DFT results

Crystal & Case & Functional & Remark & (+1/0) charge transition level above the VBM of amorphous In2O3 [eV] \\
\hline
an O vacancy with added NH near the interface of amorphous HfO2 on amorphous In2O3 & 1.0 Å into the amorphous HfO2 from interface 1 & TASK & one site in one model; the passivant doesn't stay bonded at the defect; the same calculation in HSE06 missed its lab check & 0.58 \\